Calculated properties

| Crystal | Case | Theory | Remark | Length of the new O-H bond in the product [Å] |
|---|---|---|---|---|
| amorphous SiO<sub>2</sub> slab with an areal density of 4.1 OH per nm² | etch step (*O)SiF3 + HF(g) → *OH + SiF4(g) (HF breaking the last Si-O back bond; once the site has reacted with 1 HF), site with one Si atom initially bonded to three F (1.56, 1.57, 1.57 Å) and one O (1.59 Å), 1.45 nm² surface cell | r²SCAN+rVV10 | one patch of a glass that a learned potential made; one site of one small amorphous model; the surface is metastable, as it has a lower form | 0.96 |